Within r2SCAN, a (01-12) slab of Y2AgSiAs (space group R3m) is found to have a γ_surf of 1.12 J/m².